Computed values

compound  space group  method  remark  result
Cu2InBS4  I-4  r²SCAN + SOC  -  carrier concentration n = p in the undoped material at 900 K 1e+16 per cm³
FeSi-type AlPt  -  r²SCAN + SOC  The undoped crystal's own electrons and holes change the coefficient by 10 μV/K or more up to 10²¹ per cm³ at 300 K, up to 10²¹ at 600 K and up to 10²¹ at 900 K, and the second set's often at heavier doping and lower temperature too. Those values hang on the overlap, and on giving electrons and holes the same relaxation time. HSE06 gives these bands no gap  carrier concentration n = p in the undoped material at room temperature 8.4e+20 per cm³; carrier concentration n = p in the undoped material at 600 K 9.1e+20 per cm³; carrier concentration n = p in the undoped material at 900 K 1e+21 per cm³
BaAs2P  C2/m  HSE06 + SOC  -  carrier concentration n = p in the undoped material at 600 K 8.5e+15 per cm³; carrier concentration n = p in the undoped material at 900 K 3.1e+17 per cm³
HgP2  R3m  HSE06 + SOC  -  carrier concentration n = p in the undoped material at 600 K 2.4e+17 per cm³; carrier concentration n = p in the undoped material at 900 K 3.8e+18 per cm³